Calculated properties

ThZr2O6 [C2/m]; DFT-PBEsol; static εr 18.0